First-principles data

compound	space group	system	functional	remark	result
ZrGeO4	Cmmm	-	LDA	doubtful: it includes the strain energy of another functional's geometry	formation energy per atom -2.81 eV atom⁻¹
Pb2SnSr	P4/mmm	-	r²SCAN	-	atomic volume 30.5 Å^3/atom
LiNa3Cl3I	R3m	(0001)-plane biaxial strain: -1%	LDA	-	atomic volume 21.6 Å^3/atom
NbRu2VO8	Pm	in the unit cell of VTa2NbO8	r²SCAN	doubtful: the average over energy may be far from the value at the Fermi level itself, and can even change the other way	near-Fermi-level density of states (DOS, window half-width ≈ 0.4 eV) 0.376 states/eV per atom
Nb3W2	Fmmm	-	GGA-PBEsol	-	atomic volume 16.6 Å^3/atom
CsCl-type LiAu	-	-	GGA-PBEsol	-	near-Fermi-level density of states (DOS, window half-width ≈ 0.2 eV) 0.251 states/eV per atom
CuTe	-	isolated sheet	GGA-PBE	-	lowest zone-center optical phonon frequency (negative if imaginary) 66.46 cm^-1
Al2PtCo	P4/mmm	(001)-plane biaxial strain: +2%	GGA-PBE	-	relative change in the (001) interplanar spacing -2.171 %
Al2InSc2N5	Immm	-	PET-MAD-S 1.6 (machine-learned potential)	-	formation energy per atom -1.32 eV atom⁻¹
Au4BaP2	R-3m	-	MACE-MPA-0 (machine-learned potential)	-	atomic volume 21.6 Å^3/atom
Au4In3Sn	Pmm2	+3% biaxial strain in the (010) plane	GGA-PBEsol	doubtful: the k-mesh, or the interpolation on it, may be too coarse	near-Fermi-level density of states (DOS, window half-width ≈ 0.2 eV) 0.322 states/eV per atom
AuIn4Sb5	Cm	in the unit cell of In4GaSb5	GGA-PBE	-	calculated bandgap 0.00 eV
MoSe2	-	isolated sheet, +2.4% in-plane uniaxial strain perpendicular to the shortest lattice vector, other dimensions fixed	GGA-PBEsol	-	lowest zone-center optical phonon frequency (negative if imaginary) 165.5 cm^-1
Al4InN5	Immm	-	PET-OMat-S (machine-learned potential)	without LO-TO splitting	highest-frequency Γ mode without LO–TO splitting 746 cm^-1
PdCoFe	Pmm2	in the unit cell of FeCoNi	GGA-PBEsol	doubtful	near-Fermi-level density of states (DOS, window half-width ≈ 0.2 eV) 0.735 states/eV per atom; spin polarization near the Fermi level -52.08 %
SnCuAg2	P2_1/m	-	r²SCAN	-	near-Fermi-level density of states (DOS, window half-width ≈ 0.2 eV) 0.243 states/eV per atom